Computed values

| formula | case | functional | remark | lg(r/s⁻¹) per free surface site, gas → TS, 1 Torr, 100 °C | lg(r/s⁻¹) per free surface site, gas → TS, 1 Torr, 200 °C | lg(r/s⁻¹) per free surface site, gas → TS, 1 Torr, 300 °C | lg(r/s⁻¹) per free surface site, gas → TS, 1 Torr, 400 °C | log₁₀ of the first-order rate constant for reaction from the adsorbed state, in s⁻¹, at 100 °C | log₁₀ of the first-order rate constant for reaction from the adsorbed state, in s⁻¹, at 200 °C |
|---|---|---|---|---|---|---|---|---|---|
| α-cristobalite SiO2(101) with 4.9 single silanols per nm² | reaction O-VO(OiPr)2* + H2O → O-V(OH)2(OiPr)2* (addition across a double bond; following O-H* + VO(OiPr)3 → O-VO(OiPr)2* + iPrOH; the grafted V is bonded to one O of the surface), 1.63 nm² cell | transition-state theory on RPBE//r2SCAN+rVV10 | not checked against measurements; a higher saddle may lie on the way | -11.6 | -9.0 | -7.2 | -6.0 | -5.1 | -1.6 |